DFT results

orthorhombic YRh2AlGa [No. 42]; HISS; calculated band gap: 0.00 eV
tetragonal Y4Ge2N [No. 139]; HSE06; calculated band gap: 0.00 eV
KLiTe [P63/mmc]; LDA; calculated band gap: 2.50 eV
K3TeO3F3 [R3]; HSE06; calculated band gap: 4.73 eV
hexagonal TiSn [No. 194], cell parameters taken from TiGe; r²SCAN; calculated band gap: 0.00 eV
monoclinic InAl2NSb2 [No. 8]; LDA; calculated band gap: 0.00 eV
triclinic NbSnS2Se2 [No. 2]; rVV10; calculated band gap: 0.00 eV
monoclinic Pd3PtTe4 [No. 12]; LDA; calculated band gap: 0.00 eV
trigonal Fe2Si [No. 164], sheared by +1.5% between the [0001] and [11-20] axes; r²SCAN (remark: doubtful); calculated band gap: 0.00 eV
orthorhombic Ba2Cu [No. 38]; HSE06; calculated band gap: 0.00 eV
rhombohedral CdSe [No. 160]; MN12-SX; calculated band gap: 1.45 eV; vs experimental value: CdSe (P63mc): band gap = 1.74 eV (300 K)
trigonal InGaAlN3 [No. 156], ε_[0001] = -1%, uniaxial; TASK; calculated band gap: 1.82 eV
W3Al [Pm-3n]; HSE06; calculated band gap: 0.00 eV
rhombohedral WS2, biaxially strained by +1.5% in the (0001) plane; HSE12s; calculated band gap: 1.17 eV; vs experimental value: unstrained WS2 (3R, R3m): optical gap = 2.07 eV
rhombohedral Fe3Ag3O4 [No. 166], cell parameters taken from Ag3Au3O4; HSE06; calculated band gap: 0.00 eV
monoclinic K2YBiS4 [No. 10]; LDA; calculated band gap: 2.06 eV
La3YSc4S12 [Pm]; DSH; calculated band gap: 3.38 eV
tetragonal ZnHfN2 [No. 141]; DD-r2SCANH; calculated band gap: 2.13 eV
tetragonal Sc3OsRuAu [No. 139]; SCAN+rVV10; calculated band gap: 0.00 eV
L12 VIr3, under an applied pressure of 6 GPa; HSE06; calculated band gap: 0.00 eV
tetragonal ScCuO2 [No. 113]; evGW0@r2SCAN; calculated band gap: 1.95 eV; vs experimental value: ScCuO2 (phase not stated): optical gap = 3.3 eV
AlNbO4 [I-4m2]; HSE06; calculated band gap: 3.03 eV
tetragonal Zn2GaPN4 [No. 82], biaxially strained by +3% in the (001) plane; M06-SX; calculated band gap: 4.02 eV
Sc2PBi [P63/mmc], +1% biaxial strain in the (11-20) plane; HSE06; calculated band gap: 0.00 eV